Computed values

4H-SiC, interstitial F adjacent to B replacing C, 4H, q = +1, Cs symmetry by PBEsol at r2SCAN's lattice → bond length B-F (at the defect) 1.438 Å